Calculated properties

HSE06 gives YSnSb2 in P4/mmm (remark: doubtful: it includes the strain energy of another functional's geometry) an enthalpy of mixing ΔH<sub>mix</sub> from the Fm-3m end members SnSb and YSb of 110.1 meV atom⁻¹.